Calculated properties

tetragonal MnNiPdAl (I-4m2, No. 119)
functional: DFT-r2SCAN
CIE 1976 lightness: 75
CIELAB a*: 1
b*: 5
C* value in CIELAB color space: 5

hexagonal Ti3SiN2 (P63/mmc, No. 194)
functional: DFT-r2SCAN
CIE 1976 lightness: 83
CIELAB a*: 1
b*: 8
C* value in CIELAB color space: 9

Sc6ZnSb2 (P-62m)
functional: DFT-r2SCAN
CIE 1976 lightness: 70
CIELAB a*: 4
b*: 7
C* value in CIELAB color space: 8

cubic ScPd2Ga (Fm-3m, No. 225)
functional: DFT-r2SCAN
CIE 1976 lightness: 68
CIELAB a*: 21
b*: 7
C* value in CIELAB color space: 22

monoclinic SrAu4Sn (C2/m, No. 12)
functional: DFT-r2SCAN
CIE 1976 lightness: 85
CIELAB a*: -2
b*: 11
C* value in CIELAB color space: 11

tetragonal ZrGa (I41/amd, No. 141)
functional: DFT-r2SCAN
CIE 1976 lightness: 72
CIELAB a*: -1
b*: 0.00
C* value in CIELAB color space: 1

monoclinic Sc6SbP3S2 (C2/m, No. 12)
functional: DFT-r2SCAN
CIE 1976 lightness: 64
CIELAB a*: 1
b*: -4
C* value in CIELAB color space: 4

triclinic Cu4Au3Ga4 (P1, No. 1)
functional: DFT-r2SCAN
CIE 1976 lightness: 89
CIELAB a*: 2
b*: 12
C* value in CIELAB color space: 12

Ti3VRh12 (P4/mmm)
functional: DFT-r2SCAN
CIE 1976 lightness: 86
CIELAB a*: 0.00
b*: -2
C* value in CIELAB color space: 2

Ta5GaSn2 (I4/mcm)
functional: DFT-r2SCAN
CIE 1976 lightness: 76
CIELAB a*: 2
b*: 2
C* value in CIELAB color space: 3

tetragonal Ta5W4Ir (P4/mmm, No. 123)
functional: DFT-r2SCAN
CIE 1976 lightness: 79
CIELAB a*: 1
b*: 5
C* value in CIELAB color space: 5

La3AlSe2 (Immm)
functional: r²SCAN+rVV10
CIE 1976 lightness: 67
CIELAB a*: 2
b*: 10
C* value in CIELAB color space: 11